m-ZrO2, yttrium replacing zirconium next to chlorine replacing oxygen, charge -1, spin 1/2, on the O site with 3 Zr at a mean 2.09 Å, about C1 symmetry, nucleus: Y with 6 O at 2.16 to 2.35 Å and 1 Cl at 2.67 Å, part of the defect, 3.65 Å from the atom with the most spin by r²SCAN on HSE06 geometries => net spin on the atom (in its Voronoi cell) 0.002 electrons
hexagonal SiC (#186), lithium interstitial at the 90-degree C-core basal-plane Shockley partial, 4H polytype, Burgers vector 1/3⟨1-100⟩, line along ⟨11-20⟩, glide plane (0001), core structure: glide set, with the single-period reconstruction, one defect per 12.3 Å of line by HSE06 on r²SCAN geometries (remark: the same calculation in r2SCAN missed its lab check in Si; the clean core has a lower form, which was corrected for) => binding energy to the dislocation (positive if they attract, Fermi level 0.51 eV above the valence band) 0.83 eV, binding energy to the dislocation (positive if they attract, Fermi level 2.61 eV above the valence band) 1.85 eV
a single Sb adatom at an A step (with a square microfacet) of Au(111) by transition-state theory on r²SCAN+rVV10 (remark: this method missed its lab check on barriers) => rate per path of descending the step by a hop (25 °C) 9000 s⁻¹, rate per path of descending the step by a hop (100 °C) 440000 s⁻¹, rate per path of descending the step by a hop (250 °C) 3.7e+07 s⁻¹, rate per path of descending the step by a hop (400 °C) 4.4e+08 s⁻¹
hydroxylated (-111) face of monoclinic-phase HfO2 with singly coordinated OH at 2.3 nm⁻² and bridging OH at 2.3 nm⁻², band of the O-H stretch of hydrogen-bonded OH bonded to two Hf (the lower in wavenumber of 2 such; one mode per cell) at the reacting site after the step O-H* + SiCl4 → O-SiCl3* + HCl, slab model with a cell area of 1.3 nm² by DFT (PBEsol) (remark: not checked against measurements; the product may have lower forms; rough, from few k-points) => infrared intensity (per cell, summed over both in-plane directions) 2400 km/mol
amorphous Ga-Zn oxide (Ga:Zn = 1:2), Ga atom (neighbours O at 1.84, 1.86 and 1.91 Å; H at 1.58 Å; nearest metal Zn at 2.96 Å; 1.58 Å from the defect) at an O vacancy holding one H (charge +1; as H on metal; the missing O was bonded to 1 Ga and 3 Zn; nearest metals Ga at 1.7 Å, Zn at 2.2 Å, Zn at 2.3 Å, Zn at 2.6 Å and Zn at 3.4 Å) by DFT (r2SCAN) (remark: not checked against measurements; a learned potential made the glass; without the cell's charged background, about 0.2 eV higher per unit of positive charge; with the core hole its sign may differ) => initial-state Ga 1s binding-energy shift (relative to its element's mean in the defect-free film) 0.23 eV, initial-state Ga 1s binding-energy shift (relative to the same atom without the defect) 0.28 eV
amorphous Si36F8O68 representing fluorosilicate glass (SiOF) with 7 at.% F, reaction Si-O + HBr → Si-Br + H-O of one molecule with one Si-O bond, in the final state of the reaction at Si in 4-fold O coordination, cleaving a typical 1.62 Å bond to O that linked 2 Si at an angle of 142° by r²SCAN+rVV10 (remark: the glass is a bond-switching model) => Bader charge of the attacked Si 3.14 e, Bader charge of the leaving O -1.47 e, Bader charge of the molecule's Br -0.66 e, Bader charge of the transferred H 0.66 e
Zr in hcp Ru at the symmetric tilt grain boundary with boundary plane (11-21) and rotation axis [1-100], solute on the most highly compressed Ru site, 0.84 nm² of boundary per solute atom by DFT (r2SCAN) (remark: this method missed its lab check) => segregation energy from a substitutional site in bulk Ru (negative if bound) -0.15 eV
clean C54 TiSi2(001) surface, surface Ti atom (bonded to 8 Si, and to N of the adsorbate; 0.1 Å above the adsorbate-free surface's top heavy atom) beside intact adsorbed MeNH2, areal coverage of 0.64 per square nanometer by RPBE ΔSCF on r²SCAN+rVV10 geometries (remark: its lab check passed, but had no case like this; the thin slab distorts; the surface is metastable, as it has a lower form; its calibration, in a metal, may not carry over) => core-level Ti 2p3/2 binding energy (from the Fermi level, calibrated to one measured line) 454.00 eV